Compound & Symmetry & Case & Functional & Remark & Isotropic component of the boron-11 hyperfine interaction [MHz] & b(¹¹B) (A∥ = a + 2b) [MHz] \\
\hline
BN & F-43m & S on N's site next to a vacancy of B, charge -1, spin 1/2, about C3v symmetry, nucleus: B with 3 N at 1.54 to 1.57 Å and 1 S at 1.84 Å, 1.84 Å from the atom with the most spin, mean of 3 alike & r2SCAN on HSE06 geometries & in a test radical the isotropic part was over 25% off the all-electron value & -3.41 & 1.25 \\